[HSE06] triclinic In₄S₂SeTe₃ (space group P1), -2% (010) biaxial strain: frequency of the lowest Γ-point optical mode (negative values denote imaginary frequencies) = 35.02 1/cm
[B3LYP] trigonal SSn₆Te₅ (space group P3̄m1), -1.5% (101̄0) biaxial strain (remark: doubtful: the cells may differ in a second way, such as a distortion that only some of them made, so their differences needn't come from the stated change): computed energy band gap = 0.68 eV
[MACE-MPA-0 (machine-learned potential)] orthorhombic SeSnSr₂Te₃ (space group Ama2) (remark: without LO-TO splitting): highest optical phonon frequency at Γ = 195 1/cm
[PBEsol] orthorhombic C₃GeSi₄ (space group Pmm2), pressurized to 3 GPa: average DOS within approximately ±0.2 eV of the Fermi level = 0.100 states/eV per atom
[r2SCAN] rhombohedral As₅BIn₄ (space group R3m): formation energy from the elements = -0.11 eV per atom
[PBEsol] rhombohedral BiGaO₃ (space group R3c): formation energy from the elements = -1.61 eV per atom
[LDA] Cu2B2SSe3 (space group C2): hole effective mass mh* harmonically averaged over directions = 0.334 m_e
[r2SCAN] orthorhombic AgAuZr₂ (space group Pmm2), at the lattice parameters of Zr₂AuZn: EPC constant λ = 0.816, electron mean free path (EMFP) at 300 K = 2.352 nm
[BLYP] rhombohedral Pb₃S₃TeZn (space group R3m) (remark: doubtful: it relaxed to a cell whose proportions differ from the given one's by over 8%): frequency of the lowest Γ-point optical mode (negative values denote imaginary frequencies) = 30.55 1/cm
[PBEsol] monoclinic FeRu₃ (space group C2/m) (remark: not the ground state): magnetization M = 0.32 Bohr magnetons per atom
[r²SCAN+D4] tetragonal ordered K₁.₅Na₀.₅S (space group P4̄m2) (remark: doubtful: it includes the strain energy of another functional's geometry): formation energy from the elements = -1.24 eV per atom
[HSE06] CrSn2 (space group I4/mmm): computed energy band gap = 0.49 eV